Calculated properties

[r²SCAN] LiTiRhPb (F-43m), at 5 GPa: V/N = 15 A^3/atom
[PBEsol] PbHg2MgTe2S2 (C2): V/N = 30 A^3/atom